Calculated properties

K2Ca3Si3O10 (No. 15) (T/K = 300) was studied in DFT (r2SCAN), where its phonon thermal conductivity along the a axis equals 1.8 W/mK, its κ_lat (b axis) equals 1.3 W/mK and its κ_lat (c axis) equals 1.6 W/mK.

Within r2SCAN+U, BaLa2Cr2O7 (I4/mmm) (at 600 K) is found to have a κ_L of 3.5 W/mK, a lattice thermal conductivity κ_pure of isotopically pure material of 3.5 W/mK, a κ_L at 100 nm grain size of 2.6 W/mK, a thermal diffusivity α (lattice only) of 1.2 mm²/s, a ρc_v of 2.98 MJ/(m³ K) and a mode-heat-capacity-weighted average anharmonic linewidth as a percentage of frequency of 4.8.

Within DFT (r2SCAN), BaZrWO6 (No. 163) (T/K = 300) is found to have a phonon thermal conductivity along the a axis of 2.6 W/mK, a κ_lat (b axis) of 2.6 W/mK and a κ_lat (c axis) of 1.6 W/mK.

Within DFT (r2SCAN), Li4FeN2 (P-1) (at 300 K) is found to have a phonon thermal conductivity along the a axis of 3.8 W/mK, a κ_lat (b axis) of 3.2 W/mK and a κ_lat (c axis) of 4.2 W/mK.

Within r2SCAN+rVV10, PdSiSeS2 (No. 12) (T/K = 300) is found to have a phonon thermal conductivity along the a axis of 1.6 W/mK, a κ_lat (b axis) of 38 W/mK and a κ_lat (c axis) of 1.5 W/mK.

PdSO4 (palladium sulfate) (No. 15) (T/K = 300) was studied in DFT (r2SCAN), where its κ_L equals 7.0 W/mK, its lattice thermal conductivity κ_pure of isotopically pure material equals 7.1 W/mK, its κ_L at 100 nm grain size equals 4.7 W/mK, its thermal diffusivity α (lattice only) equals 3.7 mm²/s, its ρc_v equals 1.89 MJ/(m³ K) and its mode-heat-capacity-weighted average anharmonic linewidth as a percentage of frequency equals 2.2.

Ni3Sn-type Ni3In (T/K = 600) was studied in DFT (r2SCAN) (remark: metallic, and in good metals electrons carry most of the heat; the lattice part leaves out scattering by electrons, so may be too high), where its phonon thermal conductivity along the a axis equals 2.1 W/mK, its κ_lat (b axis) equals 2.1 W/mK and its κ_lat (c axis) equals 3.4 W/mK.

Within r2SCAN+rVV10, Ni3P2Se8 (P-3m1) (at 300 K) is found to have a phonon thermal conductivity along the a axis of 1.9 W/mK, a κ_lat (b axis) of 1.9 W/mK and a κ_lat (c axis) of 1.4 W/mK.

ZrSnO4 (No. 119) (T/K = 300) was studied in DFT (r2SCAN), where its phonon thermal conductivity along the a axis equals 23 W/mK, its κ_lat (b axis) equals 23 W/mK and its κ_lat (c axis) equals 12 W/mK.

PtCr2O6 (Pnnm) (at 600 K) was studied in r2SCAN+U, where its κ_L equals 12 W/mK, its lattice thermal conductivity κ_pure of isotopically pure material equals 12 W/mK, its κ_L at 100 nm grain size equals 7.4 W/mK, its thermal diffusivity α (lattice only) equals 3.3 mm²/s, its ρc_v equals 3.62 MJ/(m³ K) and its mode-heat-capacity-weighted average anharmonic linewidth as a percentage of frequency equals 1.6.

Mn3SiO4F2 (No. 62) (T/K = 600) was studied in r2SCAN+U, where its phonon thermal conductivity along the a axis equals 1.6 W/mK, its κ_lat (b axis) equals 1.9 W/mK and its κ_lat (c axis) equals 2.1 W/mK.

Na2Cr2TiS6 (C2/m) (at 300 K) was studied in DFT (r2SCAN), where its phonon thermal conductivity along the a axis equals 4.6 W/mK, its κ_lat (b axis) equals 3.8 W/mK and its κ_lat (c axis) equals 1.6 W/mK.

BiScIrO6 (No. 163) (T/K = 600) was studied in DFT (r2SCAN), where its κ_L equals 1.4 W/mK, its lattice thermal conductivity κ_pure of isotopically pure material equals 1.4 W/mK, its κ_L at 100 nm grain size equals 1.3 W/mK, its thermal diffusivity α (lattice only) equals 0.48 mm²/s, its ρc_v equals 2.96 MJ/(m³ K) and its mode-heat-capacity-weighted average anharmonic linewidth as a percentage of frequency equals 5.5.

Within DFT (r2SCAN), Sr3RuO6 (R-3) (at 300 K) is found to have a phonon thermal conductivity along the a axis of 5.3 W/mK, a κ_lat (b axis) of 5.3 W/mK and a κ_lat (c axis) of 3.9 W/mK.

Within DFT (r2SCAN), AgAsO4 (No. 15) (T/K = 300) is found to have a κ_L of 9.2 W/mK, a lattice thermal conductivity κ_pure of isotopically pure material of 9.3 W/mK, a κ_L at 100 nm grain size of 6.1 W/mK, a thermal diffusivity α (lattice only) of 4.6 mm²/s, a ρc_v of 2.01 MJ/(m³ K) and a mode-heat-capacity-weighted average anharmonic linewidth as a percentage of frequency of 1.4.

Within r2SCAN+rVV10, WSeS (P-3m1) (at 600 K) is found to have a phonon thermal conductivity along the a axis of 38 W/mK, a κ_lat (b axis) of 38 W/mK and a κ_lat (c axis) of 1.2 W/mK.